First-principles data

Within r2SCAN+rVV10, Mg2Bi in P4/nmm, #129 is found to have a DOS at the Fermi level (SOC included) of 0.41 per eV per atom. Hf2ZrPd9 in P4/mmm, #123 was studied in r2SCAN meta-GGA, where its average volume per atom equals 15.8 Å^3/atom. Within r2SCAN meta-GGA, Pd12SnSb3 in P4/mmm, #123 is found to have a ΔH_f of -0.39 eV atom⁻¹. Within r2SCAN+rVV10, Th2PaPuSe4 in P2/m is found to have a calculated band-gap energy of 0.00 eV. Cs2EuNb6Br18 in R-3 was studied in r2SCAN+rVV10, where its stiffness coefficient c15 equals -5.2 GPa. Within r2SCAN+rVV10, Bi3Te4 in Cmmm, #65 is found to have a Bi 6s electron count per atom (filled states) of 2.0, a mean energy of the filled bismuth 6s states measured from the Fermi level of -11.42 eV, a Bi 6p electron count per atom (filled states) of 2.7, a Te 5s electron count per atom (filled states) of 1.9, a mean energy of the filled tellurium 5s states measured from the Fermi level of -11.40 eV and a Te 5p electron count per atom (filled states) of 4.3. Within r2SCAN+U, CsIn2PuI6 in P1, #1 is found to have a Pu 5f electron count per atom (filled states) of 5.3, a DOS-weighted average of E − E_VBM over occupied Pu 5f states of -1.59 eV, an I 5p electron count per atom (filled states) of 5.3 and a DOS-weighted average of E − E_VBM over occupied I 5p states of -2.17 eV. Within r2SCAN meta-GGA, VNiPt3 in C2/c, #15 is found to have an average QTAIM charge of V of 1.39 e, an average QTAIM charge of Ni of 0.25 e and an average QTAIM charge of Pt of -0.55 e.